| crystal | space group | system | method | remark | result |
|---|---|---|---|---|---|
| the gas-phase dissociative electron attachment e⁻ + MgCl(SMe) → MgCl + SMe⁻ | - | - | ωB97M-V//ωB97X-D3(BJ) | not checked against measurements | thermodynamic threshold (T = 0 K) 1.42 eV |
| RuTi | #221 | neutral Ti-site vacancy (V_Ti) | optB86b-vdW on r²SCAN geometries | not checked against measurements | formation energy referenced to bulk Ti 3.44 eV |